RPBE//r²SCAN+rVV10 run on sixfold-coordinated site on the α-AlF3 (01-12) surface, reaction Al(acnac)2* + F* + Hacnac(g) → Al(acnac)3* + HF(g) (acnac = 4-iminopent-2-en-2-olate) at a top Al atom (originally bonded to 6 F), simulation cell with a 1.92 nm² cross-section parallel to the surface (remark: not checked against measurements; a state may be metastable; crowded by its periodic images) finished: reaction energy of the ligand's uptake = 2.89 eV
r²SCAN+rVV10 run on YF3(010), reaction Y* + F* + SiBr4(g) → YBr* + SiFBr3(g) at a top Y atom (originally bonded to 8 F), simulation cell with a 1.66 nm² cross-section parallel to the surface (remark: not checked against measurements) finished: reaction energy of the ligand's uptake = -0.48 eV
rev-vdW-DF2//r²SCAN+rVV10 run on CuCl2(001), reaction Cu* + Cl* + Hdmae(g) → Cu(dmae)* + HCl(g) (dmae = 2-dimethylaminoethoxide) at a top Cu atom (originally bonded to 4 Cl), simulation cell with a 1.67 nm² cross-section parallel to the surface (remark: not checked against measurements; a lower magnetic state may exist; its electronic state is in doubt) finished: reaction energy of the ligand's uptake = 0.10 eV
rev-vdW-DF2//r²SCAN+rVV10 run on fluorinated (0001)-oriented alpha-phase Al2O3, fluorine areal density 10.2×10¹⁴ cm⁻², reaction AlBr2* + F* + SiBr4(g) → AlBr3* + SiFBr3(g) at a top Al atom (originally bonded to 3 F and 3 O), reconstructed surface, 1.37 nm² cell (remark: not checked against measurements; a state may be metastable; the surface has many rebuilt forms, and lower ones may exist) finished: reaction energy of the ligand's uptake = 0.16 eV
RPBE//r²SCAN+rVV10 run on In2O3(111) (bixbyite, Ia-3, fluorinated surface, 3.4 F/nm²), reaction In* + N2H4(g) → In(N2H4)* at a top In atom (originally bonded to 3 O and 3 F), simulation cell with a 1.78 nm² cross-section parallel to the surface (remark: not checked against measurements; a state may be metastable) finished: reaction energy of the ligand's uptake = -0.15 eV
ωB97M-V//r²SCAN+rVV10 run on ZrF4(100) in the β phase, reaction Zr(CH3COO)2* + F* + CH3COOH(g) → Zr(CH3COO)3* + HF(g) at a top Zr atom (originally bonded to 6 F), simulation cell with a 1.54 nm² cross-section parallel to the surface (remark: not checked against measurements) finished: reaction energy of the ligand's uptake = -0.35 eV
r²SCAN+rVV10 run on ZrF4 in the amorphous phase, reaction Zr(acac)2* + F* + Hacac(g) → Zr(acac)3* + HF(g) at a top Zr atom (originally bonded to 6 F), simulation cell with a 1.39 nm² cross-section parallel to the surface (remark: not checked against measurements; a state may be metastable; crowded by its periodic images; one site of one small amorphous model) finished: reaction energy of the ligand's uptake = 0.78 eV
HSE06-D3(BJ)//r²SCAN+rVV10 run on FeF3(01-12) at its fivefold site, reaction Fe(hfac)2* + F* + Hhfac(g) → Fe(hfac)3* + HF(g) at a top Fe atom (originally bonded to 5 F), 1.33 nm² cell (remark: not checked against measurements; a state may be metastable; crowded by its periodic images) finished: reaction energy of the ligand's uptake = 0.18 eV
HSE06-D3(BJ)//r²SCAN+rVV10 run on NiF2(110), reaction Ni(OCH3)* + F* + CH3OH(g) → Ni(OCH3)2* + HF(g) at a top Ni atom (originally bonded to 5 F), simulation cell with a 1.20 nm² cross-section parallel to the surface (remark: not checked against measurements) finished: reaction energy of the ligand's uptake = 0.22 eV
rev-vdW-DF2//r²SCAN+rVV10 run on ScF3(100) at its fivefold site, reaction Sc* + PEt3(g) → Sc(PEt3)* at a top Sc atom (originally bonded to 5 F), simulation cell with a 1.62 nm² cross-section parallel to the surface (remark: not checked against measurements; includes a rearrangement of the surface) finished: reaction energy of the ligand's uptake = -1.56 eV
HSE06-D3(BJ)//r²SCAN+rVV10 run on PbF2(111) in the β phase, reaction Pb* + TMEDA(g) → Pb(TMEDA)* (TMEDA = tetramethylethylenediamine) at a top Pb atom (originally bonded to 7 F), simulation cell with a 1.35 nm² cross-section parallel to the surface (remark: not checked against measurements) finished: reaction energy of the ligand's uptake = -1.14 eV
rev-vdW-DF2//r²SCAN+rVV10 run on LaCl3(10-10), reaction La(Me2amd)* + Cl* + H(Me2amd)(g) → La(Me2amd)2* + HCl(g) (Me2amd = N,N'-dimethylacetamidinate) at a top La atom (originally bonded to 8 Cl), simulation cell with a 1.96 nm² cross-section parallel to the surface (remark: not checked against measurements) finished: reaction energy of the ligand's uptake = 0.47 eV
rev-vdW-DF2//r²SCAN+rVV10 run on ZnF2(110) with a single extra ZnF2 formula unit, reaction Zn* + F* + Si(CH3)3(OCH3)(g) → Zn(OCH3)* + SiF(CH3)3(g) at the added Zn atom (originally bonded to 5 F), simulation cell with a 1.65 nm² cross-section parallel to the surface (remark: not checked against measurements) finished: reaction energy of the ligand's uptake = -0.47 eV
r²SCAN+rVV10 run on chlorinated (-111)-oriented slab of monoclinic HfO2 with 9.2 × 10¹⁴ chlorine atoms per cm², reaction Hf* + Cl* + NH3(g) → Hf(NH2)* + HCl(g) at a top Hf atom (originally bonded to 4 O and 3 Cl), simulation cell with a 1.31 nm² cross-section parallel to the surface (remark: not checked against measurements; a state may be metastable; includes the strain of a crowded layer; may include a rearrangement of the surface) finished: reaction energy of the ligand's uptake = 0.09 eV
rev-vdW-DF2//r²SCAN+rVV10 run on fluorinated bixbyite Y2O3(111), with 3.1 F per nm², reaction YH* + F* + H2(g) → YH2* + HF(g) at a top Y atom (originally bonded to 3 O and 3 F), 1.94 nm² cell (remark: not checked against measurements) finished: reaction energy of the ligand's uptake = 2.37 eV
rev-vdW-DF2//r²SCAN+rVV10 run on GaN(0001) with 75 % Cl coverage relative to top-layer Ga, reaction Ga* + Cl* + HBr(g) → GaBr* + HCl(g) at a top Ga atom (originally bonded to 3 N and 2 Cl), simulation cell with a 1.05 nm² cross-section parallel to the surface (remark: not checked against measurements; the polar slab has an unscreened field) finished: reaction energy of the ligand's uptake = -0.16 eV
HSE06-D3(BJ)//r²SCAN+rVV10 run on fluorinated monoclinic HfO2(-111), with 18.3 F per nm², reaction Hf(C2H5)3* + F* + Zn(C2H5)2(g) → Hf(C2H5)4* + ZnF(C2H5)(g) at a top Hf atom (originally bonded to 6 F; already out on the surface, 6.3 Å from its lattice site), in a rebuilt form of the surface, 1.31 nm² cell (remark: not checked against measurements; includes a rearrangement of the surface; the surface has many rebuilt forms, and lower ones may exist; the surface is metastable, as it has a lower form) finished: reaction energy of the ligand's uptake = 1.78 eV
r²SCAN+rVV10 run on MgCl2(10-14), reaction Mg(CH3COO)* + Cl* + CH3COOH(g) → Mg(CH3COO)2* + HCl(g) at a top Mg atom (originally bonded to 5 Cl), 1.56 nm² cell (remark: not checked against measurements) finished: reaction energy of the ligand's uptake = -0.18 eV
HSE06-D3(BJ)//r²SCAN+rVV10 run on amorphous SiO2 at a free-OH density of 1.4 nm⁻², reaction Si(HCOO)3* + HCOOH(g) → Si(HCOO)4* + H* (on O) at a top Si atom (originally bonded to 4 O), simulation cell with a 1.45 nm² cross-section parallel to the surface (remark: not checked against measurements; a state is an ion pair, not a neutral adsorbed molecule; a state may be metastable; another Si also takes a fifth neighbour, which the equation doesn't show; one patch of a glass that a learned potential made; the site is in a strained three-membered ring; the surface is metastable, as it has a lower form) finished: reaction energy of the ligand's uptake = -0.76 eV
r²SCAN+rVV10 run on SnF4(001), reaction Sn* + F* + Hdmae(g) → Sn(dmae)* + HF(g) (dmae = 2-dimethylaminoethoxide) at a top Sn atom (originally bonded to 6 F), simulation cell with a 1.65 nm² cross-section parallel to the surface (remark: not checked against measurements) finished: reaction energy of the ligand's uptake = -1.44 eV